DFT results

monoclinic HfO$_{2}$, niobium–strontium complex (Nb$_\text{Hf}$–Sr$_\text{Hf}$), charge -2, spin 1/2, about C1 symmetry, nucleus: O with 3 Hf at 2.06 to 2.31 Å and 1 Nb at 2.32 Å, 2.32 Å from the atom with the most spin / r²SCAN on HSE06 geometries (remark: the sign means little, as η is near 1) / quadrupole coupling eQVzz/h of ¹⁷O 1.12 MHz